Ni5Al3 (Cmmm) (0.2 at.% excess Al, with the a axis shorter than b) was studied in PBEsol + dilute-defect thermodynamics (remark: the same calculation in r2SCAN missed its lab check on diffusion in compounds; a lower path may exist; a lower form of the defect may exist), where its total effective activation energy Qb for diffusion parallel to the b axis by the Ni antisite/vacancy defect pair at 300 °C, sum of formation and migration terms equals 4.75 eV.